Calculated properties

Ba11Cd8Bi14 (space group C2/m) / r2SCAN+rVV10 / electrons per atom (filled shells, Bi 6p) 4.5 / band centre from the Fermi level (filled shells, Bi 6p) -1.99 eV
ThTe3 (space group P21/m) / r2SCAN+rVV10 / electrons per atom (filled shells, Th 6d) 2.6 / electrons per atom (filled shells, Th 5f) 0.6 / band centre from the valence band top (filled shells, Th 5f) -1.08 eV / electrons per atom (filled shells, Te 5s) 1.8 / band centre from the valence band top (filled shells, Te 5s) -10.31 eV / electrons per atom (filled shells, Te 5p) 4.2
Ni2RhSb (space group C2/m) / r²SCAN / electrons per atom (filled shells, Ni 3d) 8.9 / band centre from the Fermi level (filled shells, Ni 3d) -1.80 eV / electrons per atom (filled shells, Rh 4d) 8.5 / band centre from the Fermi level (filled shells, Rh 4d) -2.93 eV / electrons per atom (filled shells, Sb 5s) 1.5 / band centre from the Fermi level (filled shells, Sb 5s) -11.13 eV
Tl2MoO4 (space group C2) / r²SCAN / electrons per atom (filled shells, Tl 6s) 1.8 / band centre from the valence band top (filled shells, Tl 6s) -2.69 eV / electrons per atom (filled shells, Tl 6p) 0.6 / band centre from the valence band top (filled shells, Tl 6p) -2.99 eV / electrons per atom (filled shells, Mo 4d) 3.5 / band centre from the valence band top (filled shells, Mo 4d) -4.04 eV
glaserite-type K3LuV2O8 / r²SCAN / electrons per atom (filled shells, V 3d) 3.0 / band centre from the valence band top (filled shells, V 3d) -2.81 eV / electrons per atom (filled shells, O 2p) 4.9 / band centre from the valence band top (filled shells, O 2p) -1.73 eV
LiMnH4P4O14 (space group P-1) / r2SCAN+U+rVV10 / electrons per atom (filled shells, Mn 3d) 4.8 / band centre from the valence band top (filled shells, Mn 3d) -3.27 eV / electrons per atom (filled shells, H 1s) 0.4 / band centre from the valence band top (filled shells, H 1s) -7.73 eV / electrons per atom (filled shells, P 3p) 1.1 / band centre from the valence band top (filled shells, P 3p) -5.93 eV
Ba4Pd2Zn (space group Cm) / r²SCAN / electrons per atom (filled shells, Ba 5p) 6.0 / band centre from the Fermi level (filled shells, Ba 5p) -14.33 eV / electrons per atom (filled shells, Pd 4d) 9.7 / band centre from the Fermi level (filled shells, Pd 4d) -2.78 eV / electrons per atom (filled shells, Zn 3d) 10 / band centre from the Fermi level (filled shells, Zn 3d) -7.41 eV
CsCl-type PdBe / r²SCAN / electrons per atom (filled shells, Pd 4d) 9.2 / band centre from the Fermi level (filled shells, Pd 4d) -4.27 eV
BaMnAlF7 (space group C2/c) / r2SCAN+U / electrons per atom (filled shells, Ba 5p) 5.9 / band centre from the valence band top (filled shells, Ba 5p) -11.17 eV / electrons per atom (filled shells, Mn 3d) 5.1 / band centre from the valence band top (filled shells, Mn 3d) -1.93 eV / electrons per atom (filled shells, Al 3p) 0.5 / band centre from the valence band top (filled shells, Al 3p) -5.81 eV
CuS2 (space group Pnnm) / r²SCAN / electrons per atom (filled shells, Cu 3d) 9.6 / band centre from the Fermi level (filled shells, Cu 3d) -2.78 eV / electrons per atom (filled shells, S 3p) 4.4 / band centre from the Fermi level (filled shells, S 3p) -4.52 eV
NaCe2Ag3S6 (space group C2/m) / r²SCAN / electrons per atom (filled shells, Ag 4d) 9.8 / band centre from the valence band top (filled shells, Ag 4d) -3.07 eV / electrons per atom (filled shells, Ce 5d) 2.1 / electrons per atom (filled shells, Ce 4f) 1.1 / band centre from the valence band top (filled shells, Ce 4f) -1.03 eV / electrons per atom (filled shells, S 3p) 4.7
MgGa6Sn (space group P4/mmm) / r²SCAN / electrons per atom (filled shells, Ga 4s) 1.3 / band centre from the Fermi level (filled shells, Ga 4s) -5.38 eV / electrons per atom (filled shells, Ga 4p) 2.0 / band centre from the Fermi level (filled shells, Ga 4p) -4.02 eV / electrons per atom (filled shells, Sn 5s) 1.5 / band centre from the Fermi level (filled shells, Sn 5s) -6.47 eV
Ag6Zn4Al (space group Cmcm) / r²SCAN / electrons per atom (filled shells, Ag 4d) 9.8 / band centre from the Fermi level (filled shells, Ag 4d) -5.45 eV / electrons per atom (filled shells, Zn 3d) 10 / band centre from the Fermi level (filled shells, Zn 3d) -7.86 eV / electrons per atom (filled shells, Al 3p) 2.8 / band centre from the Fermi level (filled shells, Al 3p) -3.42 eV
C12H18FeO6Sn (space group P-1) / r2SCAN+rVV10 / electrons per atom (filled shells, Fe 3d) 7.0 / band centre from the valence band top (filled shells, Fe 3d) -2.01 eV / electrons per atom (filled shells, Sn 5s) 1.2 / band centre from the valence band top (filled shells, Sn 5s) -5.98 eV / electrons per atom (filled shells, Sn 5p) 1.4 / band centre from the valence band top (filled shells, Sn 5p) -3.83 eV
Pd6Zn5Al (space group Immm) / r²SCAN / electrons per atom (filled shells, Pd 4d) 9.5 / band centre from the Fermi level (filled shells, Pd 4d) -3.60 eV / electrons per atom (filled shells, Zn 3d) 10 / band centre from the Fermi level (filled shells, Zn 3d) -7.64 eV / electrons per atom (filled shells, Al 3p) 2.5 / band centre from the Fermi level (filled shells, Al 3p) -4.18 eV
La3IrIn3Si2 (space group P-62m) / r²SCAN / electrons per atom (filled shells, La 5d) 2.2 / band centre from the Fermi level (filled shells, La 5d) -2.47 eV / electrons per atom (filled shells, La 4f) 0.2 / band centre from the Fermi level (filled shells, La 4f) -1.89 eV / electrons per atom (filled shells, Ir 5d) 8.0 / band centre from the Fermi level (filled shells, Ir 5d) -2.55 eV